compound; space group; case; theory; remark; result
Si; Cmcm; -; DFT (LDA); doubtful: the k-mesh, or the interpolation on it, may be too coarse; DOS near E_F (about ±0.4 eV) 0.371 states/eV per atom
Al₄Ru₈Nb₃Ti; R-3m, No. 166; +2.4% biaxial strain in the (0001) plane; MS2; -; "DOS near E_F (about ±0.4 eV) 0.259 states/eV per atom; ΔE vs. the undeformed cell 22.03 meV per atom; avg. in-plane stress (+ = tension) 9.966 GPa"
VSiC₂; P3m1, No. 156; no spin; DFT-r2SCAN; -; "DOS near E_F (about ±0.4 eV) 0.521 states/eV per atom; energy relative to the ferromagnetically initialized configuration 58.06 meV per V atom"
Sn₆Cu₅Au; P-3m1, No. 164; +1.5% biaxial strain in the (10-10) plane; DFT-PBEsol; -; "DOS near E_F (about ±0.4 eV) 0.330 states/eV per atom; ΔE vs. the undeformed cell 2.977 meV per atom; avg. in-plane stress (+ = tension) 1.859 GPa"
NiCo₂Si₆; Fmmm, No. 69; -; DFT-r2SCAN; -; DOS near E_F (about ±0.4 eV) 0.247 states/eV per atom
orthorhombic TiNiSi; Pnma; +2% biaxial strain in the (001) plane, other dimensions held; DFT-PBE; -; "DOS near E_F (about ±0.4 eV) 0.607 states/eV per atom; ΔE vs. the undeformed cell 11.74 meV per atom; avg. in-plane stress (+ = tension) 7.120 GPa"
Ni₅MnPtFe₇; P4mm, No. 99; -; DFT-PBEsol; doubtful; "DOS near E_F (about ±0.4 eV) 0.905 states/eV per atom; electron spin polarization in an energy window around E_F -24.23 %; highest spin magnetic moment among all atomic sites 2.602 μ_B"
Nb₂ZrPb₃O₉; Cmmm, No. 65; on the lattice of Pb3ZrTi2O9; DFT-PBEsol; -; DOS near E_F (about ±0.4 eV) 0.300 states/eV per atom
Ge₅C; P-62m, No. 189; +2% biaxial strain in the (0001) plane; DFT-PBEsol; -; DOS near E_F (about ±0.4 eV) 0.116 states/eV per atom
AlMo₄C₃; P6₃/mmc, No. 194; +3% uniaxial strain along [11-20], other dimensions held; DFT-PBEsol; -; "DOS near E_F (about ±0.4 eV) 0.627 states/eV per atom; ΔE vs. the undeformed cell 9.912 meV per atom; uniaxial tensile stress (negative in compression) 9.512 GPa"
Hf₄S₅Te₃; Pm, No. 6; +1.5% uniaxial strain along [010]; rev-vdW-DF2; -; DOS near E_F (about ±0.4 eV) 0.126 states/eV per atom
Ru₆Ta₅Ti; P2/m, No. 10; at 3 GPa; DFT-PBE; -; DOS near E_F (about ±0.4 eV) 0.618 states/eV per atom
WMoSe6; Cmmm; -; AM05; -; DOS near E_F (about ±0.4 eV) 0.788 states/eV per atom
Si11C; Pm; +0.5% biaxial strain in the (001) plane; DFT (LDA); -; DOS near E_F (about ±0.4 eV) 0.062 states/eV per atom
AlAuRu₃B₇; Pm, No. 6; -; WC; -; DOS near E_F (about ±0.4 eV) 0.271 states/eV per atom
CoNi3Si8; Cmmm; -0.8% uniaxial strain along [010]; DFT-PBEsol; -; "DOS near E_F (about ±0.4 eV) 0.191 states/eV per atom; ΔE vs. the undeformed cell 0.387 meV per atom; uniaxial tensile stress (negative in compression) -1.074 GPa"